HfO₂ (polar orthorhombic Pca2₁) doped with Y on 6.25% of the cation sublattice and charge-balanced by vacancies on 1.56% of O sites, (111) film, biaxial strain ε = +2%, one quasi-random cation arrangement in a Hf₃₀Y₂O₆₃ cell by r2SCAN+rVV10 -> ECN(Y) 6.3, average bond distance of Y to its bonded neighbors 2.271 Å, ECN(Hf) 6.6, average bond distance of Hf to its bonded neighbors 2.138 Å, ECN(O) 3.3, average bond distance of O to its bonded neighbors 2.143 Å